Computed values

crystal & system & functional & remark & energy change on reactive adsorption of the gas-phase molecule (negative if exothermic) [eV] \\
\hline
HNEtMe adsorbed on α-cristobalite SiO2(101) with 4.9 single silanols per nm² & coverage 0.61 per nm², reacted: C3H10N (with H from the surface, unbound) & rev-vdW-DF2//r2SCAN+rVV10 & the same calculation in r2SCAN+rVV10 missed its lab check; other products may be lower & -1.01 \\
HfF$_{4}$ adsorbed on Cl-terminated Si(100)-(2×1) with one Cl per dimer atom & coverage 0.85 per nm², reacted: HfF4Cl (with Cl from the surface, on Si) & ωB97M-V//r2SCAN+rVV10 & not checked against measurements; other products may be lower & -0.79 \\
acetic acid adsorbed on bare monoclinic HfO2(001) & coverage 0.95 per nm², reacted: split into C2H3O (on Hf and O) and OH (on Hf), 1 C-O bond opened & r2SCAN+rVV10 & the surface is metastable, as it has a lower form; other products may be lower & -3.71 \\
acetylacetone (enol) adsorbed on hydroxylated wurtzite ZnO(0001), with 5.6 bridging OH per nm² & coverage 0.92 per nm², reacted: split into C5H7O2 (on Zn) and H (on O), 1 O-H bond opened & HSE06-D3//r2SCAN+rVV10 & not checked against measurements; the slab has an unscreened polarization field; other products may be lower & -2.22 \\
NH adsorbed on Ru(0001), with a full layer of H in fcc hollows & coverage 0.99 per nm², reacted: NH2 (with H from the surface, on Ru) & vdW-DF2 & not checked against measurements; other products may be lower & -3.98 \\
ZrCl$_{4}$ adsorbed on W(110)-(2×1)-O with 0.5 ML O in threefold hollows & coverage 0.88 per nm², reacted: split into ZrCl3 (on O and W) and Cl (on W), 1 Zr-Cl bond opened & vdW-DF2 & not checked against measurements; other products may be lower & -1.30 \\
SOCl$_{2}$ on NH-terminated TiN(111), with 1 ML NH in the next-layer N sites & coverage 1.08 per nm², reacted: split into SOCl (on Ti) and Cl (on Ti), 1 S-Cl bond opened & r2SCAN+rVV10 & not checked against measurements; an idealized termination; other products may be lower & -1.93 \\
Si$_{2}$Cl$_{6}$ adsorption complex on clean Mo(110) & coverage 0.89 per nm², reacted: split into 2 × SiCl (on Mo) and 4 × Cl (on Mo), 1 Si-Si and 4 Si-Cl bonds opened & vdW-DF2 & the same calculation in r2SCAN+rVV10 missed its lab check; other products may be lower & -6.42 \\
hexafluoroacetylacetone (enol) adsorbed on hydroxylated α-Al2O3(0001), with 15.3 bridging OH per nm² & coverage 0.73 per nm², reacted: split into C5HO2F6 (unbound) and H (on O), 1 O-H bond opened & rev-vdW-DF2//r2SCAN+rVV10 & not checked against measurements; other products may be lower & -1.11 \\
NH$_{3}$ adsorbed on hydroxylated anatase TiO$_{2}$(001) with 4.7 × 10¹⁴ terminal OH per cm² & coverage 0.78 per nm², reacted: NH4 (with H from the surface, unbound) & rev-vdW-DF2//r2SCAN+rVV10 & not checked against measurements; the real surface's reconstruction is left out; other products may be lower & -0.94 \\
MoO2Cl2 adsorbed on bare Si0.5Ge0.5(100), with buckled dimers (p(2×2)) & coverage 0.82 per nm², reacted: split into MoO2Cl (on Ge and Si) and Cl (on Si), 1 Mo-Cl bond opened & HSE06-D3//r2SCAN+rVV10 & the same calculation in r2SCAN+rVV10 missed its lab check; one random arrangement of the alloy; other products may be lower & -3.28 \\